[PET-OMat-S (machine-learned potential)] Pt2Ni3GeSi3 (Amm2, #38): bulk modulus K = 162 GPa
[r²SCAN+SOC] Zr4RuRh(101) surface (P4/mmm, #123), 6.2-Å-thick slab (remark: doubtful: it includes the strain energy of another functional's geometry): specific surface energy = 1.95 J/m2
[GGA-PBEsol] Fe2Pt (I41/amd), (001) surface, 11.3 Å film: specific surface energy = 2.24 J/m2
[r²SCAN] AuCu3-type UIr3(111) surface, 6.9-Å-thick slab: specific surface energy = 2.27 J/m2